Simulation summary

Formula	Space group	Case	Functional	Remark	Result
Cd₂ZnSe₂S	Cmc2₁	S antisite on the Se site, in the growth limit that most favours this defect	r2SCAN+rVV10 with HSE06 band edges	-	formation energy with Fermi level at valence band top (charge 0) 0.04 eV
silver indium telluride	I-42d	Sn substitutional on In, in the growth limit that most favours this defect	r2SCAN+rVV10 with HSE06 band edges	-	formation energy with Fermi level at valence band top (charge +1) 0.01 eV; formation energy with Fermi level at valence band top (charge 0) 0.80 eV; formation energy with Fermi level at valence band top (charge -1) 1.92 eV
Ag₂Zr(SeO₃)₂F₂	Cmce	Zr antisite on the Ag site, 8d (0.22, 0, 0), μi fixed by the compound's decomposition products	r2SCAN with HSE06 band edges	further charges may be stable	formation energy with Fermi level at valence band top (charge +3) -1.00 eV; formation energy with Fermi level at valence band top (charge +2) 0.34 eV; formation energy with Fermi level at valence band top (charge +1) 1.78 eV
P₂N₆H₁₀S	P2₁/c	missing H atom, 4e (0.47, 0.23, 0.7), μi from equilibrium with the host's decomposition phases	r2SCAN+rVV10 with HSE06 band edges	further charges may be stable	formation energy with Fermi level at valence band top (charge +1) 0.86 eV; formation energy with Fermi level at valence band top (charge 0) 2.42 eV; formation energy with Fermi level at valence band top (charge -1) 3.81 eV
Ge(SeO₃)₂	P2₁/c	C substitutional on O, site 4e, (x, y, z) = (0.28, 0.16, 0.98), μ limit with the lowest defect E_form	r2SCAN with HSE06 band edges	-	formation energy with Fermi level at valence band top (charge +1) 3.25 eV; formation energy with Fermi level at valence band top (charge -1) 9.84 eV; formation energy with Fermi level at valence band top (charge -2) 13.87 eV
CsSm(CO₃)₂	C2/c	interstitial Cs, in the growth limit that most favours this defect	r2SCAN with HSE06 band edges	further charges may be stable	formation energy with Fermi level at valence band top (charge +1) -0.23 eV
Cd₃ZnTe₄	P-43m	F substitutional on Te, in the growth limit that most favours this defect	r2SCAN+rVV10 with HSE06 band edges	-	formation energy with Fermi level at valence band top (charge +1) 0.57 eV; formation energy with Fermi level at valence band top (charge 0) 2.05 eV; formation energy with Fermi level at valence band top (charge -1) 2.73 eV; formation energy with Fermi level at valence band top (charge -2) 5.13 eV
AuInS	P2₁/c	S antisite on the In site, in the growth limit that most favours this defect	r2SCAN with HSE06 band edges	-	formation energy with Fermi level at valence band top (charge -3) 6.59 eV
AgPO3	P21/c	interstitial Ag, in the growth that favours it most	r2SCAN with HSE06 band edges	further charges may be stable	formation energy with Fermi level at valence band top (charge +1) -0.64 eV; formation energy with Fermi level at valence band top (charge -1) 5.58 eV
kyanite-type Al₂GeO₅	P-1	Dy substitutional on Al, 2i site at (0.45, 0.71, 0.7), under the growth conditions most favorable for the defect	r2SCAN with HSE06 band edges	further charges may be stable	formation energy with Fermi level at valence band top (charge 0) 2.38 eV
δ-strontium metasilicate	-	Al substitutional on Si, 2i site at (0.04, 0.02, 0.7), under the growth conditions most favorable for the defect	r2SCAN with HSE06 band edges	-	formation energy with Fermi level at valence band top (charge +1) 1.99 eV; formation energy with Fermi level at valence band top (charge 0) 2.19 eV; formation energy with Fermi level at valence band top (charge -1) 3.48 eV
bridgmanite (MgSiO3)	Pnma	Si on Mg's site, in the growth that favours it most	r2SCAN with HSE06 band edges	further charges may be stable	formation energy with Fermi level at valence band top (charge +2) -5.23 eV; formation energy with Fermi level at valence band top (charge +1) -0.35 eV; formation energy with Fermi level at valence band top (charge 0) 5.10 eV; formation energy with Fermi level at valence band top (charge -1) 12.27 eV; formation energy with Fermi level at valence band top (charge -2) 19.31 eV
Sr₃AlSb₃	Cmce	interstitial Sb, in the growth limit that most favours this defect	r2SCAN+rVV10 with HSE06 band edges	-	formation energy with Fermi level at valence band top (charge +3) 1.72 eV; formation energy with Fermi level at valence band top (charge +2) 1.50 eV; formation energy with Fermi level at valence band top (charge +1) 1.43 eV; formation energy with Fermi level at valence band top (charge 0) 2.19 eV; formation energy with Fermi level at valence band top (charge -1) 2.68 eV
NaPrO2	I41/amd	interstitial Na, in the growth that favours it most	r2SCAN with HSE06 band edges	further charges may be stable	formation energy with Fermi level at valence band top (charge +1) -2.39 eV
delafossite CuScO2	R-3m	Sc vacancy, in the growth that favours it most	r2SCAN with HSE06 band edges	further charges may be stable	formation energy with Fermi level at valence band top (charge -2) 5.31 eV; formation energy with Fermi level at valence band top (charge -3) 6.21 eV
lithium scandate	I4₁/amd	Pr substitutional on Li, in the growth limit that most favours this defect	r2SCAN with HSE06 band edges	-	formation energy with Fermi level at valence band top (charge +2) -6.06 eV; formation energy with Fermi level at valence band top (charge +1) -1.56 eV; formation energy with Fermi level at valence band top (charge 0) 3.29 eV; formation energy with Fermi level at valence band top (charge -1) 8.47 eV; formation energy with Fermi level at valence band top (charge -2) 13.85 eV; formation energy with Fermi level at valence band top (charge -3) 19.43 eV